Simulation summary

crystal, symmetry, functional, result
Cl9 Mo2, "P1, No. 1", r2SCAN linear response, Curie-Weiss temperature from linear response 221 K
F6 K2 Ni1 Pd1, "I4/m, No. 87", DFT-PBE, crystal density 4.04 g/cm³; formation energy ΔEcp relative to the most competing phases 31 meV/atom; cohesive energy Ec 3.74 eV per atom
RhF7, Imm2, DFT-r2SCAN, magnetization M 0.0 μB/atom
Br2 O3 Si2, "P321, No. 150", rev-vdW-DF2, magnetization M 0.0 μB/atom
Ta2 Te1 W1, "P4/nmm, No. 129", DFT-PBE, average volume per atom 21 Å³/atom
Hf1 Ho3 N4, "Pm-3m, No. 221", DFT-r2SCAN, E_form -2.0 eV per atom
Br4 Cl1 P1, "P-43m, No. 215", r2SCAN+rVV10, magnetization M 0.0 μB/atom
Br4 Cs2 H2 Si1, "I4/mmm, No. 139", r2SCAN+rVV10, E_form -1.1 eV per atom